DFT results

With hybrid DFT (HSE06), we obtain for the Sc(Si)–Cᵢ center in 4H-SiC (4H polytype, charge 0, spin 1/2, on the quasi-cubic site of Si, about Cs symmetry, nucleus: C with 3 Si at 1.81 to 1.83 Å and 1 Sc at 2.11 Å, 3.03 Å from the atom with the most spin) a ¹³C hyperfine A-tensor eigenvalue closest to zero of 2.15 MHz, a principal ¹³C hyperfine coupling constant of intermediate magnitude of 2.35 MHz, a ¹³C hyperfine tensor eigenvalue with the largest absolute value of 13.4 MHz and a core spin-polarisation contribution to the ¹³C Fermi contact term of -3.25 MHz.
With hybrid DFT (HSE06), we obtain for the Ag(C) defect in diamond (C) (charge +2, spin 1/2, about C3v symmetry, nucleus: C with 4 C at 1.52 to 1.55 Å, 2.25 Å from the atom with the most spin, mean of 3 alike) a ¹³C hyperfine A-tensor eigenvalue closest to zero of 30.1 MHz, a principal ¹³C hyperfine coupling constant of intermediate magnitude of 30.4 MHz, a ¹³C hyperfine tensor eigenvalue with the largest absolute value of 46.4 MHz and a core spin-polarisation contribution to the ¹³C Fermi contact term of -4.83 MHz.